First-principles data

1. Ca10Al6Si13N30 (P1): r2SCAN shifted to the HSE06 gap direct absorption edge (α = 1 μm⁻¹) 4.37 eV, theoretical onset energy in excess of the band gap Eg 1.31 eV, direct absorption edge (α = 10 μm⁻¹) 5.48 eV, direct-transition absorption coefficient α(589 nm) 0.00 per μm, maximum theoretical PV efficiency for a 0.5-micrometer-thick absorber (direct absorption only) 0.2 %
2. Rb3Mn2GeCl9 (P-3m1): r2SCAN+U+rVV10 shifted to the HSE06 gap direct absorption edge (α = 1 μm⁻¹) 4.15 eV, theoretical onset energy in excess of the band gap Eg 0.36 eV, direct absorption edge (α = 10 μm⁻¹) 4.27 eV, direct-transition absorption coefficient α(589 nm) 0.00 per μm, maximum theoretical PV efficiency for a 0.5-micrometer-thick absorber (direct absorption only) 0.0 %
3. Ca2Ge3O8 (C2/m): r2SCAN shifted to the HSE06 gap direct absorption edge (α = 1 μm⁻¹) 5.46 eV, theoretical onset energy in excess of the band gap Eg 0.40 eV, direct absorption edge (α = 10 μm⁻¹) 6.37 eV, direct-transition absorption coefficient α(589 nm) 0.00 per μm, maximum theoretical PV efficiency for a 0.5-micrometer-thick absorber (direct absorption only) 0.0 %
4. Hf(HPO4)2·H2O (P2_1/c): r2SCAN+rVV10 shifted to the HSE06 gap direct absorption edge (α = 1 μm⁻¹) 7.74 eV, theoretical onset energy in excess of the band gap Eg 0.06 eV, direct absorption edge (α = 10 μm⁻¹) 7.85 eV, direct-transition absorption coefficient α(589 nm) 0.00 per μm, maximum theoretical PV efficiency for a 0.5-micrometer-thick absorber (direct absorption only) 0.0 %
5. BaTiO3 (C2/c): r2SCAN shifted to the HSE06 gap direct absorption edge (α = 1 μm⁻¹) 5.84 eV, theoretical onset energy in excess of the band gap Eg 0.03 eV, direct absorption edge (α = 10 μm⁻¹) 5.93 eV, direct-transition absorption coefficient α(589 nm) 0.00 per μm, maximum theoretical PV efficiency for a 0.5-micrometer-thick absorber (direct absorption only) 0.0 %
6. KCuRhF6 (Imma): r2SCAN shifted to the HSE06 gap direct absorption edge (α = 1 μm⁻¹) 3.81 eV, theoretical onset energy in excess of the band gap Eg 0.34 eV, direct absorption edge (α = 10 μm⁻¹) 4.06 eV, direct-transition absorption coefficient α(589 nm) 0.00 per μm, maximum theoretical PV efficiency for a 0.5-micrometer-thick absorber (direct absorption only) 0.4 %
7. PdO2 (palladium dioxide) (R-3m): r2SCAN+rVV10 shifted to the HSE06 gap direct absorption edge (α = 1 μm⁻¹) 3.01 eV, theoretical onset energy in excess of the band gap Eg 0.35 eV, direct absorption edge (α = 10 μm⁻¹) 3.28 eV, direct-transition absorption coefficient α(589 nm) 0.00 per μm, maximum theoretical PV efficiency for a 0.5-micrometer-thick absorber (direct absorption only) 3.8 %
8. KSn2VF8 (P-1): r2SCAN+U+rVV10 shifted to the HSE06 gap direct absorption edge (α = 1 μm⁻¹) 3.58 eV, theoretical onset energy in excess of the band gap Eg 0.13 eV, direct absorption edge (α = 10 μm⁻¹) 5.43 eV, direct-transition absorption coefficient α(589 nm) 0.00 per μm, maximum theoretical PV efficiency for a 0.5-micrometer-thick absorber (direct absorption only) 0.3 %
9. RbCaZrF7 (Cmcm): r2SCAN shifted to the HSE06 gap direct absorption edge (α = 1 μm⁻¹) 9.29 eV, theoretical onset energy in excess of the band gap Eg 0.84 eV, direct absorption edge (α = 10 μm⁻¹) 9.35 eV, direct-transition absorption coefficient α(589 nm) 0.00 per μm, maximum theoretical PV efficiency for a 0.5-micrometer-thick absorber (direct absorption only) 0.0 %
10. C14H18N2O5 (P-1): r2SCAN+rVV10 shifted to the HSE06 gap direct absorption edge (α = 1 μm⁻¹) 3.94 eV, theoretical onset energy in excess of the band gap Eg 0.08 eV, direct absorption edge (α = 10 μm⁻¹) 4.11 eV, direct-transition absorption coefficient α(589 nm) 0.00 per μm, maximum theoretical PV efficiency for a 0.5-micrometer-thick absorber (direct absorption only) 0.1 %
11. YScWO6 (P-31c): r2SCAN shifted to the HSE06 gap direct absorption edge (α = 1 μm⁻¹) 4.88 eV, theoretical onset energy in excess of the band gap Eg 0.04 eV, direct absorption edge (α = 10 μm⁻¹) 4.94 eV, direct-transition absorption coefficient α(589 nm) 0.00 per μm, maximum theoretical PV efficiency for a 0.5-micrometer-thick absorber (direct absorption only) 0.0 %
12. NaGaSi2O6 (C2/c): r2SCAN shifted to the HSE06 gap direct absorption edge (α = 1 μm⁻¹) 6.64 eV, theoretical onset energy in excess of the band gap Eg 0.20 eV, direct absorption edge (α = 10 μm⁻¹) 7.77 eV, direct-transition absorption coefficient α(589 nm) 0.00 per μm, maximum theoretical PV efficiency for a 0.5-micrometer-thick absorber (direct absorption only) 0.0 %
13. CoSn(BO3)2 (R-3): r2SCAN+U shifted to the HSE06 gap direct absorption edge (α = 1 μm⁻¹) 4.96 eV, theoretical onset energy in excess of the band gap Eg 0.49 eV, direct absorption edge (α = 10 μm⁻¹) 5.85 eV, direct-transition absorption coefficient α(589 nm) 0.00 per μm, maximum theoretical PV efficiency for a 0.5-micrometer-thick absorber (direct absorption only) 0.0 %
14. C5H8O5Zn (P2_1/c): r2SCAN+rVV10 shifted to the HSE06 gap direct absorption edge (α = 1 μm⁻¹) 6.19 eV, theoretical onset energy in excess of the band gap Eg 0.07 eV, direct absorption edge (α = 10 μm⁻¹) 6.67 eV, direct-transition absorption coefficient α(589 nm) 0.00 per μm, maximum theoretical PV efficiency for a 0.5-micrometer-thick absorber (direct absorption only) 0.0 %
15. C7H6AgN5 (P2_1/c): r2SCAN+rVV10 shifted to the HSE06 gap direct absorption edge (α = 1 μm⁻¹) 3.87 eV, theoretical onset energy in excess of the band gap Eg 0.00 eV, direct absorption edge (α = 10 μm⁻¹) 3.92 eV, direct-transition absorption coefficient α(589 nm) 0.00 per μm, maximum theoretical PV efficiency for a 0.5-micrometer-thick absorber (direct absorption only) 0.1 %
16. Eu3AuO6 (P-1): r2SCAN shifted to the HSE06 gap direct absorption edge (α = 1 μm⁻¹) 3.08 eV, theoretical onset energy in excess of the band gap Eg 0.06 eV, direct absorption edge (α = 10 μm⁻¹) 3.08 eV, direct-transition absorption coefficient α(589 nm) 0.00 per μm, maximum theoretical PV efficiency for a 0.5-micrometer-thick absorber (direct absorption only) 3.7 %
17. ZnMnGa4S8 (C2): r2SCAN shifted to the HSE06 gap direct absorption edge (α = 1 μm⁻¹) 3.56 eV, theoretical onset energy in excess of the band gap Eg 0.17 eV, direct absorption edge (α = 10 μm⁻¹) 4.07 eV, direct-transition absorption coefficient α(589 nm) 0.00 per μm, maximum theoretical PV efficiency for a 0.5-micrometer-thick absorber (direct absorption only) 1.1 %
18. FeTaO4 (iron(III) tantalate) (Cmm2): r2SCAN+U shifted to the HSE06 gap direct absorption edge (α = 1 μm⁻¹) 3.71 eV, theoretical onset energy in excess of the band gap Eg 0.33 eV, direct absorption edge (α = 10 μm⁻¹) 3.91 eV, direct-transition absorption coefficient α(589 nm) 0.00 per μm, maximum theoretical PV efficiency for a 0.5-micrometer-thick absorber (direct absorption only) 0.5 %
19. Na3NpO4(OH)2·2H2O (P2_1/c): r2SCAN shifted to the HSE06 gap direct absorption edge (α = 1 μm⁻¹) 3.74 eV, theoretical onset energy in excess of the band gap Eg 0.14 eV, direct absorption edge (α = 10 μm⁻¹) 4.84 eV, direct-transition absorption coefficient α(589 nm) 0.00 per μm, maximum theoretical PV efficiency for a 0.5-micrometer-thick absorber (direct absorption only) 0.4 %
20. Zn4InGaO7 (P63/mmc): r2SCAN shifted to the HSE06 gap direct absorption edge (α = 1 μm⁻¹) 2.84 eV, theoretical onset energy in excess of the band gap Eg 0.05 eV, direct absorption edge (α = 10 μm⁻¹) 4.13 eV, direct-transition absorption coefficient α(589 nm) 0.00 per μm, maximum theoretical PV efficiency for a 0.5-micrometer-thick absorber (direct absorption only) 6.3 %
21. RbTl2CrBr6 (R-3): r2SCAN+U+rVV10 shifted to the HSE06 gap direct absorption edge (α = 1 μm⁻¹) 3.09 eV, theoretical onset energy in excess of the band gap Eg 0.42 eV, direct absorption edge (α = 10 μm⁻¹) 3.56 eV, direct-transition absorption coefficient α(589 nm) 0.00 per μm, maximum theoretical PV efficiency for a 0.5-micrometer-thick absorber (direct absorption only) 3.6 %
22. BaNiCo2Cl8 (P-3): r2SCAN+U shifted to the HSE06 gap direct absorption edge (α = 1 μm⁻¹) 4.42 eV, theoretical onset energy in excess of the band gap Eg 0.22 eV, direct absorption edge (α = 10 μm⁻¹) 4.50 eV, direct-transition absorption coefficient α(589 nm) 0.00 per μm, maximum theoretical PV efficiency for a 0.5-micrometer-thick absorber (direct absorption only) 0.0 %
23. Tl4BiF7 (C2/m): r2SCAN+rVV10 shifted to the HSE06 gap direct absorption edge (α = 1 μm⁻¹) 3.97 eV, theoretical onset energy in excess of the band gap Eg 0.22 eV, direct absorption edge (α = 10 μm⁻¹) 4.20 eV, direct-transition absorption coefficient α(589 nm) 0.00 per μm, maximum theoretical PV efficiency for a 0.5-micrometer-thick absorber (direct absorption only) 0.0 %
24. Mg2TeO5 (C2/c): r2SCAN shifted to the HSE06 gap direct absorption edge (α = 1 μm⁻¹) 4.78 eV, theoretical onset energy in excess of the band gap Eg 0.37 eV, direct absorption edge (α = 10 μm⁻¹) 5.44 eV, direct-transition absorption coefficient α(589 nm) 0.00 per μm, maximum theoretical PV efficiency for a 0.5-micrometer-thick absorber (direct absorption only) 0.0 %
25. RbHoSeS (R3m): r2SCAN+rVV10 shifted to the HSE06 gap (remark: 4f levels left out) direct absorption edge (α = 1 μm⁻¹) 3.67 eV, theoretical onset energy in excess of the band gap Eg 0.82 eV, direct absorption edge (α = 10 μm⁻¹) 3.78 eV, direct-transition absorption coefficient α(589 nm) 0.00 per μm, maximum theoretical PV efficiency for a 0.5-micrometer-thick absorber (direct absorption only) 0.5 %
26. Ca2MnFeO5 (Pnma): r2SCAN+U shifted to the HSE06 gap direct absorption edge (α = 1 μm⁻¹) 3.12 eV, theoretical onset energy in excess of the band gap Eg 0.33 eV, direct absorption edge (α = 10 μm⁻¹) 4.25 eV, direct-transition absorption coefficient α(589 nm) 0.00 per μm, maximum theoretical PV efficiency for a 0.5-micrometer-thick absorber (direct absorption only) 3.2 %
27. MgNi2O3 (Immm): r2SCAN+U shifted to the HSE06 gap direct absorption edge (α = 1 μm⁻¹) 5.16 eV, theoretical onset energy in excess of the band gap Eg 0.31 eV, direct absorption edge (α = 10 μm⁻¹) 5.23 eV, direct-transition absorption coefficient α(589 nm) 0.00 per μm, maximum theoretical PV efficiency for a 0.5-micrometer-thick absorber (direct absorption only) 0.0 %
28. BaY2MgO5 (Immm): r2SCAN shifted to the HSE06 gap direct absorption edge (α = 1 μm⁻¹) 5.09 eV, theoretical onset energy in excess of the band gap Eg 0.61 eV, direct absorption edge (α = 10 μm⁻¹) 5.77 eV, direct-transition absorption coefficient α(589 nm) 0.00 per μm, maximum theoretical PV efficiency for a 0.5-micrometer-thick absorber (direct absorption only) 0.0 %
29. La2ScInO6 (P2_1/c): r2SCAN shifted to the HSE06 gap direct absorption edge (α = 1 μm⁻¹) 6.28 eV, theoretical onset energy in excess of the band gap Eg 0.35 eV, direct absorption edge (α = 10 μm⁻¹) 6.43 eV, direct-transition absorption coefficient α(589 nm) 0.00 per μm, maximum theoretical PV efficiency for a 0.5-micrometer-thick absorber (direct absorption only) 0.0 %
30. RaPa2S6 (P-31m): r2SCAN+rVV10 shifted to the HSE06 gap direct absorption edge (α = 1 μm⁻¹) 2.98 eV, theoretical onset energy in excess of the band gap Eg 0.10 eV, direct absorption edge (α = 10 μm⁻¹) 3.20 eV, direct-transition absorption coefficient α(589 nm) 0.00 per μm, maximum theoretical PV efficiency for a 0.5-micrometer-thick absorber (direct absorption only) 4.8 %
31. RbTlCaCl6 (P312): r2SCAN+rVV10 shifted to the HSE06 gap direct absorption edge (α = 1 μm⁻¹) 3.89 eV, theoretical onset energy in excess of the band gap Eg 0.14 eV, direct absorption edge (α = 10 μm⁻¹) 4.09 eV, direct-transition absorption coefficient α(589 nm) 0.00 per μm, maximum theoretical PV efficiency for a 0.5-micrometer-thick absorber (direct absorption only) 0.2 %
32. KBCl4 (P21/m): r2SCAN+rVV10 shifted to the HSE06 gap direct absorption edge (α = 1 μm⁻¹) 7.79 eV, theoretical onset energy in excess of the band gap Eg 0.46 eV, direct absorption edge (α = 10 μm⁻¹) 8.25 eV, direct-transition absorption coefficient α(589 nm) 0.00 per μm, maximum theoretical PV efficiency for a 0.5-micrometer-thick absorber (direct absorption only) 0.0 %